DFT results

[r2SCAN meta-GGA] antiperovskite Ca3PbO(100) surface: E_surf = 1.06 J m-2
[r2SCAN meta-GGA] Hf4AuC2N(01-18) surface in R-3m: E_surf = 1.63 J m-2
[r2SCAN meta-GGA] Sc5Rh2Al4(101) surface in Pbam: E_surf = 1.66 J m-2
[r2SCAN meta-GGA] TlGaTe2 (thallium gallium ditelluride) in I4/mcm, (100)-oriented surface: E_surf = 0.19 J m-2
[r²SCAN+rVV10] cubic perovskite strontium tin oxide(110) surface: E_surf = 1.60 J m-2
[r2SCAN meta-GGA] double perovskite tricalcium tellurate(11-1) surface: E_surf = 1.33 J m-2
[r2SCAN meta-GGA] BiAs in R3m, (0001) surface: E_surf = 0.32 J m-2
[DFT (PBEsol)] Sc6Ru7Al16(111) surface in Fm-3m: E_surf = 1.84 J m-2
[r2SCAN meta-GGA] Hf5CuPb3(21-30) surface in P6_3/mcm: E_surf = 1.43 J m-2
[r2SCAN meta-GGA] LaMgNi2Ge2 in P-3m1, (10-13) surface, no spin: E_surf = 1.24 J m-2
[r²SCAN+U] BiFe7(PO4)8(102) surface in P1 (remark: perhaps lowered by a distortion): E_surf = 0.55 J m-2
[r2SCAN meta-GGA] K2Nb3F9(10-1) surface in P-1: E_surf = 0.22 J m-2
[r2SCAN meta-GGA] Ag13Ga5(10-3) surface in Pm: E_surf = 0.95 J m-2
[r2SCAN meta-GGA] BaZrTe3(110) surface in Pnma: E_surf = 0.39 J m-2
[r²SCAN+rVV10] CaGa(HPO4)(PO4)·2H2O(11-1) surface in P2_1: E_surf = 0.71 J m-2
[r2SCAN meta-GGA] La12Ga20O47Se in P1, (001) surface: E_surf = 1.17 J m-2
[r2SCAN meta-GGA] Y4PtS2 in Cmcm, (021) surface: E_surf = 1.01 J m-2
[r2SCAN meta-GGA] CaZnSi in P63/mmc, (10-13) surface: E_surf = 1.08 J m-2
[r²SCAN+rVV10] InTeS(11-1) surface in P2_1/c: E_surf = 0.34 J m-2
[r2SCAN meta-GGA] AgHg2InSe4(11-1) surface in Cm: E_surf = 0.21 J m-2
[r2SCAN meta-GGA] Mg13In3 in P-6m2, (10-11) surface: E_surf = 0.65 J m-2
[r2SCAN meta-GGA] KN3O4 (KDN) in P2_1/c, (12-1)-oriented surface: E_surf = 0.12 J m-2
[r2SCAN meta-GGA] Sr5Fe5O14(11-1) surface in C2/m: E_surf = 1.12 J m-2
[r2SCAN meta-GGA] Ca3Bi2O(110) surface in Cmcm: E_surf = 0.55 J m-2